First-principles data

SnCd2HgSe4 (I-4, tetragonal) by HLE16 → hole effective mass (harmonic mean over directions) 1.128 m_e
HfZrSn2S8 (I-4m2) by PBEsol → hole effective mass (harmonic mean over directions) 0.677 m_e
Rb3TlTa2S2Br10 (Pmm2, orthorhombic) by TPSS (remark: doubtful) → hole effective mass (harmonic mean over directions) 1.302 m_e
ordered Sc0.2In0.6Al0.2N (Imm2, orthorhombic) by r²SCAN → hole effective mass (harmonic mean over directions) 0.732 m_e
K3RbGe2I8 (Amm2) by PBEsol (remark: doubtful: it relaxed to a cell whose proportions differ from the given one's by over 8%) → hole effective mass (harmonic mean over directions) 0.110 m_e, mixing enthalpy with respect to I4/mmm Rb2GeI4 and I4/mmm K2GeI4 0.521 meV/atom
Tl2MnGeCl6 (R-3, rhombohedral) by LDA (remark: not the ground state) → hole effective mass (harmonic mean over directions) 0.458 m_e, largest local spin magnetic moment μ_spin 4.652 Bohr magnetons
Ge2ZrF8 (C2/m, monoclinic), 2D form, 1L by vdW-DF2 (remark: doubtful) → hole effective mass (harmonic mean over directions) 1.775 m_e
PbVAsO6 (P312, trigonal) by r²SCAN → hole effective mass (harmonic mean over directions) 0.605 m_e
Li4Sr2AsPH2 (Amm2, orthorhombic) by TM → hole effective mass (harmonic mean over directions) 0.410 m_e
InGeTe3 (P-31m, trigonal), 2D form, 2-layer by LDA (remark: doubtful) → hole effective mass (harmonic mean over directions) 0.324 m_e
CdZn2STe2 (P3m1, trigonal) by r²SCAN+SOC → hole effective mass (harmonic mean over directions) 0.210 m_e
HfTiNi2SiGe (Cm) by r²SCAN → hole effective mass (harmonic mean over directions) 0.714 m_e, mixing enthalpy with respect to R3m HfTiNi2Si2 and R3m HfTiNi2Ge2 -0.824 meV/atom
SnZrBr6 (C2/m, monoclinic), 2D form, 1L by GLLB-SC → hole effective mass (harmonic mean over directions) 0.336 m_e
ordered CsAg2Br0.5Cl2.5 (Amm2, orthorhombic) by r²SCAN (remark: doubtful) → hole effective mass (harmonic mean over directions) 1.805 m_e
BeCdSSe (P3m1, trigonal) by r²SCAN → hole effective mass (harmonic mean over directions) 0.446 m_e
Sb2SeTe2 (C2/m, monoclinic), 2D form, 2-layer by r²SCAN+D3(BJ) → hole effective mass (harmonic mean over directions) 1.739 m_e
Sn2SiN4 (Imma, orthorhombic) by LDA → hole effective mass (harmonic mean over directions) 0.980 m_e
GdSI (Pmmn, orthorhombic), 2D form, 1L by rVV10 → hole effective mass (harmonic mean over directions) 0.429 m_e, largest local spin magnetic moment μ_spin 6.927 Bohr magnetons
ZnInGaSe2Te2 (C2, monoclinic) by HSE06 → hole effective mass (harmonic mean over directions) 0.291 m_e
SnPbGe10S2Se10 (Cm) by SCAN+rVV10 (remark: doubtful: the gap is so narrow that the bands may be inverted) → hole effective mass (harmonic mean over directions) 0.188 m_e
NbV3O10 (Pm) by r²SCAN+D3(BJ) → hole effective mass (harmonic mean over directions) 2.526 m_e, mixing enthalpy with respect to P21/m V2O5 and P21/m Nb2O5 14.44 meV/atom
PbBi2Te3Se (Pm, monoclinic) by r²SCAN+rVV10 (remark: doubtful) → hole effective mass (harmonic mean over directions) 0.264 m_e
MgGa2Te4 (I-42m, tetragonal) by r²SCAN (remark: doubtful) → hole effective mass (harmonic mean over directions) 0.312 m_e
KRbCdCl2Br2 (Cmcm, orthorhombic) by r²SCAN (remark: doubtful) → hole effective mass (harmonic mean over directions) 1.815 m_e